{"compound": "hexagonal GeSb₂Te₄", "system": "electrons in the conduction band", "method": "r²SCAN with spin–orbit coupling", "remark": "The undoped crystal's own electrons and holes change the coefficient by 10 μV/K or more up to 10¹⁸ per cm³ at 300 K, up to 10¹⁹ at 600 K and up to 10²⁰ at 900 K, and the second set's often at heavier doping and lower temperature too. Those values, of which some even have their sign reversed, hang on the gap, and on giving electrons and holes the same relaxation time. r2SCAN usually makes a gap too narrow. HSE06 gives these bands a gap of 0.21 eV", "900 K Seebeck coefficient when doped to 1e+18 carriers per cubic centimeter [μV K⁻¹]": 31, "900 K Seebeck coefficient when doped to 1e+19 carriers per cubic centimeter [μV K⁻¹]": -23}
{"compound": "BaAgVS₄", "space_group": "P2₁/m, monoclinic", "system": "electrons in the conduction band", "method": "HSE06 with spin–orbit coupling", "900 K Seebeck coefficient when doped to 1e+18 carriers per cubic centimeter [μV K⁻¹]": -769, "900 K Seebeck coefficient when doped to 1e+19 carriers per cubic centimeter [μV K⁻¹]": -571, "900 K Seebeck coefficient when doped to 1e+20 carriers per cubic centimeter [μV K⁻¹]": -374, "900 K Seebeck coefficient when doped to 1e+21 carriers per cubic centimeter [μV K⁻¹]": -186}
{"compound": "Ba₃Ge₂N₂", "space_group": "P2₁/m, monoclinic", "system": "electrons in the conduction band", "method": "HSE06 with spin–orbit coupling", "900 K Seebeck coefficient when doped to 1e+21 carriers per cubic centimeter [μV K⁻¹]": -9}
{"compound": "Ga₂O₃", "space_group": "Pbcn, orthorhombic", "system": "free holes", "method": "HSE06 with spin–orbit coupling", "900 K Seebeck coefficient when doped to 1e+18 carriers per cubic centimeter [μV K⁻¹]": 919, "900 K Seebeck coefficient when doped to 1e+19 carriers per cubic centimeter [μV K⁻¹]": 721, "900 K Seebeck coefficient when doped to 1e+20 carriers per cubic centimeter [μV K⁻¹]": 523, "900 K Seebeck coefficient when doped to 1e+21 carriers per cubic centimeter [μV K⁻¹]": 325}